Calculated properties

According to mBJ, LaLuTa2N4O2 (Fmm2) has an electron effective mass of 0.59 m_0.
According to LDA, a neutral Ga-on-As antisite in GaAl3P3As (Amm2) (32-atom cell) (remark: doubtful: the moment doesn't fit the electron count, so bands are partly filled on this k-mesh) has a net magnetic moment of the simulation cell (spin only) of 0.581 μB and a maximum site-projected spin moment of 0.072 μB.